Simulation summary

According to r2SCAN+rVV10, β′-TaRu(110)/tetragonal GeO₂(101) (remark: this method failed a lab check: work of separation) has a work of separation of 3.84 J/m².
According to r2SCAN+rVV10, hexagonal Mg(0001)/rhombohedral RbTbSe₂(0001) (remark: this method failed a lab check: work of separation) has a work of separation of 0.203 J/m².
At the r2SCAN+rVV10 level, rhombohedral RbNdS₂(0001)/cubic GaAs(111)B shows a work of separation of 0.515 J/m², a shortest film–substrate distance of 3.45 Å and an interface dipole barrier of -2.98 eV.
At the r2SCAN+rVV10 level, I4/mmm In(101) on R-3m CuAlO2(01-12) (remark: this method failed a lab check: work of separation) shows a work of separation of 0.604 J/m².
At the r2SCAN+rVV10 level, tetragonal CuAlS₂(103)/tetragonal CuInS₂(103) shows a work of separation of 1.83 J/m², a shortest film–substrate distance of 2.27 Å and an interface dipole barrier of -0.0542 eV.
According to r2SCAN+rVV10, delafossite PtCoO₂(0001)/trigonal Ge₂Sb₂Te₅(0001) (remark: this method failed a lab check: work of separation) has a work of separation of 2.84 J/m².
At the r2SCAN+rVV10 level, Pa-3 RuS2(100) on C2/c Ba2ZnO3(001) shows a work of separation of 0.852 J/m², a shortest film–substrate distance of 2.14 Å and an interface dipole barrier of 1.47 eV.
According to r2SCAN+rVV10, cubic Nb₃Pt(111)/1T-PdTe₂(0001) has a work of separation of 3.14 J/m², a shortest film–substrate distance of 2.72 Å and a contact potential difference Φ(film) − Φ(substrate) of -0.975 eV.